HSE06 predicts that LuPd2Si2 [I4/mmm] (r2SCAN structure) has a Fermi velocity averaged over the Fermi surface of 8.15 ×10⁵ m/s.
PBEsol predicts that B19 MoRh (structure optimized with r2SCAN, axes chosen so that c > a > b) (remark: the lattice has imaginary phonons at 295 K in one or more functionals) has a Fermi velocity averaged over the Fermi surface of 6.13 ×10⁵ m/s.
HSE06 gives beta1-InMg3 (crystal structure from r2SCAN) a Fermi velocity averaged over the Fermi surface of 10.3 ×10⁵ m/s.
r2SCAN with spin–orbit coupling gives AgPPt5 [P4/mmm] (crystal structure from r2SCAN) (remark: the lattice has imaginary phonons at 295 K in one or more functionals) a Fermi velocity averaged over the Fermi surface of 4.60 ×10⁵ m/s.